DFT results

[WC] BaPdZn3 (space group Pm-3m), at 4 GPa: density of states within about 0.2 eV of the Fermi level = 0.532 states/eV per atom
[PBEsol] ZrTaW (space group Imma): density of states within about 0.2 eV of the Fermi level = 1.086 states/eV per atom